Computed values

Crystal & Space group & System & Method & Remark & Formation energy [eV per atom] & lab value \\
\hline
Mg5S2Se2Te & R3m & - & PET-OMat-S+D3(BJ) (machine-learned potential) & - & -1.22 & - \\
PbHgS2 & R-3m & - & r2SCAN & doubtful & -0.35 & - \\
CsCoGeO4 & Pna21 & - & PBE+U & - & -1.84 & - \\
niobium mononitride & Fm3̄m & - & PBE & - & -1.00 & NbN (phase not stated): formation enthalpy = -1.232 eV/atom (298 K) \\
inverse perovskite LiSrH3 & Pm-3m & - & PET-MAD-S 1.6 (machine-learned potential) & - & -0.59 & - \\
ordered Ge₁.₅Si₁.₅N₄ & R3̄m & - & PBE & - & -0.38 & - \\
SnZrBi2Br2 & - & sheet & MS2 & doubtful: it includes the strain energy of another functional's geometry & -0.41 & - \\
CrGeAs & Pbca & - & PBE & - & 0.10 & - \\